Experiment gives MnS (α, Fm-3m) an ordered moment of 5 μB (for Mn, 4.2 K).
Task: estimate the DFT-PBEsol result for MnS (space group P63/mmc).
Answer: density of states at the Fermi level 0.043 states/eV per atom and largest spin moment on one atom 3.894 μB